DFT results

Crystal, System, Functional, Remark, Mean number of N neighbours of Ti, Mean number of Ti neighbours of Ti
am-Ti₃₅Al₁₅N₅₀, "no spin polarization, coordination shell cut off at Σr_cov + 0.45 Å", r2SCAN, a learned potential made the glass, 5.02, 7.33